First-principles data

crystal  space group  case  functional  surface energy per unit area [J m-2]
monoclinic TiTaN3 (20-1)  C2/m  -  r²SCAN+rVV10  1.04
orthorhombic Fe3Al2Si4 (110)  Cmcm  treated as non-magnetic  r²SCAN  1.93
K2NiF4-type calcium orthogermanate (001)  -  -  r²SCAN  0.99
cubic V3Cr3C (110)  Fd-3m  treated as non-magnetic  r²SCAN  3.35